First-principles data

Calculations on ordered Cd0.2Zn0.8S0.8Se0.2 in R3m with PET-MAD-S 1.6 (machine-learned potential) yield a formation energy from the elements of -0.9 eV per atom.

Calculations on a Bi dopant on a Ta site in TaWS2Se2 in P-6m2 (1 of 4 replaced) with PBE+D3(BJ) yield a lattice parameter along the a axis of 3.317 Å, a lattice constant c of 12.58 Å, a mean dopant-site bond length (CN = 6) of 2.790 Å and a relative change in mean atomic volume of 3.428 %.

With MACE-MPA-0 (machine-learned potential), we obtain for a neutral Si vacancy in FeB-type TiSi in Pnma (32-atom cell, Si-rich) a defect formation energy of 2.3 eV.

Calculations on B20 NiSi with LDA yield a N(E) within ~0.4 eV of EF of 0.375 states/eV per atom.